DFT results

We ran HSE06 on r²SCAN geometries on an O atom (bonded to 1 In, 1 Ga and 1 Zn at 1.86 to 2.09 Å) in amorphous phase of InGaZnO4 (270 K/ps quench) (defect-free, melt-quenched sample 1) (remark: such values missed their lab check; a learned potential made the glass) and found that its quadrupole coupling C_Q of ¹⁷O is 5.55 MHz.